Computed values

Q: What does r2SCAN meta-GGA give for La4Zn3In (R-3m)?
A: The CIE L* is 83, the CIELAB a* (+ red, − green) is -4, the CIE b* is 1 and the C* value in CIELAB color space is 4.

Task: estimate the r2SCAN meta-GGA result for Sc2MnSi3 (P63/mmc).
Answer: CIE L* 76, CIELAB a* (+ red, − green) -4, CIE b* 2 and C* value in CIELAB color space 4

Q: What does r2SCAN meta-GGA give for VSn4 (Im-3m)?
A: The CIE L* is 79, the CIELAB a* (+ red, − green) is 7, the CIE b* is -3 and the C* value in CIELAB color space is 7.

Q: What does r2SCAN meta-GGA give for MgCoNiGa (F$\bar{4}$3m)?
A: The CIE L* is 79, the CIELAB a* (+ red, − green) is 3, the CIE b* is 10 and the C* value in CIELAB color space is 10.